Simulation summary

Q: What does r2SCAN+rVV10 give for TaV2S6 in P-1?
A: The nearest neighbours (V–S) is 2.24 Å and the nearest neighbours (Ta–S) is 2.34 Å.

Q: What does r²SCAN give for orthorhombic RbLiMg(BH$_{4}$)$_{4}$ in Aea2?
A: The nearest neighbours (B–H) is 1.20 Å, the nearest neighbours (Li–H) is 1.97 Å, the nearest neighbours (Mg–H) is 1.99 Å and the nearest neighbours (Rb–H) is 2.89 Å.

Q: What does r2SCAN+U give for monoclinic MnGaIrO$_{6}$ in C2/c?
A: The nearest neighbours (Ir–O) is 1.89 Å, the nearest neighbours (Ga–O) is 1.95 Å and the nearest neighbours (Mn–O) is 1.95 Å.

Q: What does r²SCAN give for Sc12GaAl3 in P4/mmm?
A: The nearest neighbours (Sc–Ga) is 3.11 Å, the nearest neighbours (Sc–Sc) is 3.11 Å and the nearest neighbours (Sc–Al) is 3.13 Å.

Q: What does r2SCAN+U+rVV10 give for monoclinic Co$_{2}$(SeO$_{3}$)Cl$_{2}$ in P2$_{1}$/m?
A: The nearest neighbours (Se–O) is 1.71 Å, the nearest neighbours (Co–O) is 2.03 Å and the nearest neighbours (Co–Cl) is 2.25 Å.

Q: What does r²SCAN give for scheelite-type KReO$_{4}$?
A: The nearest neighbours (Re–O) is 1.73 Å and the nearest neighbours (K–O) is 2.77 Å.

Task: estimate the r²SCAN result for V6Zn in R-3.
Answer: nearest neighbours (V–V) 2.49 Å and nearest neighbours (Zn–Zn) 2.49 Å

Q: What does r2SCAN+rVV10 give for orthorhombic (NH$_{4}$)$_{2}$H$_{2}$P$_{2}$O$_{6}$ in Pccn?
A: The nearest neighbours (N–H) is 1.02 Å, the nearest neighbours (H–O) is 1.03 Å and the nearest neighbours (P–O) is 1.51 Å.

Task: estimate the r²SCAN result for tetragonal MgIr$_{2}$Si$_{2}$ in I4/mmm.
Answer: nearest neighbours (Ir–Si) 2.37 Å and nearest neighbours (Mg–Ir) 2.94 Å

Task: estimate the r²SCAN result for thortveitite-type Mg2As2O7 in C2/m.
Answer: nearest neighbours (As–O) 1.67 Å and nearest neighbours (Mg–O) 2.05 Å

Q: What does r2SCAN+rVV10 give for Ga(HF2)F2 in C2/c?
A: The nearest neighbours (H–F) is 1.14 Å and the nearest neighbours (Ga–F) is 1.87 Å.

Q: What does r2SCAN+rVV10 give for triclinic C$_{17}$H$_{26}$N$_{2}$O$_{9}$ in P1?
A: The nearest neighbours (H–N) is 1.02 Å, the nearest neighbours (C–H) is 1.08 Å and the nearest neighbours (C–O) is 1.21 Å.

Task: estimate the r2SCAN+rVV10 result for Fe4S5 in P4/n.
Answer: nearest neighbours (Fe–S) 2.24 Å

Q: What does r2SCAN+rVV10 give for monoclinic Ca$_{2}$MgSnCl$_{8}$ in P2/m?
A: The nearest neighbours (Mg–Cl) is 2.51 Å, the nearest neighbours (Ca–Cl) is 2.72 Å and the nearest neighbours (Sn–Cl) is 2.79 Å.

Q: What does r2SCAN+U give for orthorhombic NiScO(BO$_{3}$) in Pmc2$_{1}$?
A: The nearest neighbours (B–O) is 1.36 Å, the nearest neighbours (Sc–O) is 1.97 Å and the nearest neighbours (Ni–O) is 1.98 Å.

Q: What does r²SCAN give for cubic MoCrMnGa in F$\bar{4}$3m?
A: The nearest neighbours (Cr–Ga) is 2.66 Å, the nearest neighbours (Mo–Cr) is 2.66 Å and the nearest neighbours (Mo–Mn) is 2.66 Å.